| Formula | System | Theory | Remark | Result |
|---|---|---|---|---|
| a-SiCN:H (39 at.% H, Si36N22C28H54) | reaction Si-C + CH3OH → Si-OCH3 + H-C of one molecule with one Si-C bond, at the transition state for a single 1.92 Å bond selected for its low TS energy, attacked Si coordinated by 2 N and 2 C, leaving C by 1 H and 3 Si at 93°, 102° and 146° to that bond | r2SCAN+rVV10 | the glass is a bond-switching model | imaginary wavenumber with the rest of the glass held still 871 cm-1; distance from the attacked Si to the leaving C 2.23 Å; distance from the attacked Si to the molecule's O 1.89 Å; distance from the molecule's O to the transferred H 1.10 Å; distance from the leaving C to the transferred H 1.48 Å |
| non-crystalline SiC hydrogenated to 42 at.% H (cell formula Si40C44H60) | reaction Si-H + H2 → Si-H + H2 of one molecule with one Si-H bond, at one 1.48 Å bond picked as typical, with the attacked Si bonded to H at 1.48, C at 1.85, C at 1.87 and C at 1.89 Å, and the leaving H to 1 Si, at the transition state | r2SCAN+rVV10 | the glass is a bond-switching model; other bonds change too | imaginary wavenumber with the rest of the glass held still 1240 cm-1; distance from the attacked Si to the leaving H 1.75 Å; distance from the attacked Si to the molecule's attacking H 1.64 Å; distance from the molecule's attacking H to the transferred H 1.14 Å; distance from the leaving H to the transferred H 0.97 Å |